Calculated properties

r2SCAN + T-matrix and Boltzmann transport gives Pb on In's site in ZnInGaO4 (R3m) (ordered model, charge +1, no free-carrier scattering, 1e20 defects/cm³) (remark: this method missed its lab check on dopants that give free carriers; the defect's scattering is probably a little low; the real, disordered material conducts heat much less well) an average inverse phonon lifetime due to defects at 0.5 THz of 0.015 ns⁻¹, an average inverse phonon lifetime due to defects at 1 THz of 0.25 ns⁻¹, an average inverse phonon lifetime due to defects at 1.5 THz of 1.7 ns⁻¹, an average inverse phonon lifetime due to defects at 2 THz of 23 ns⁻¹, an average inverse phonon lifetime due to defects at 3 THz of 36 ns⁻¹ and an average inverse phonon lifetime due to defects at 4 THz of 44 ns⁻¹.